Calculated properties

formula & symmetry & functional & formation energy [eV per atom] & expt. \\
\hline
CaYB3C2 & Amm2 & PBEsol & -0.38 & - \\
CuS (copper(II) sulfide) & F-43m & r2SCAN+rVV10 & -0.28 & CuS (P63/mmc): formation enthalpy -53.1 kJ/mol (298 K) \\